Computed values

| Crystal | System | Functional | Average Si–O bond length between deposited atoms and the substrate [angstrom] |
|---|---|---|---|
| fluorite-structured NiSi₂(111)-Si surface with 1 O adatom/cell | cut with its top layer 0.78 Å above the next (Ni) layer, 151 Å² surface cell | r2SCAN | 1.54 |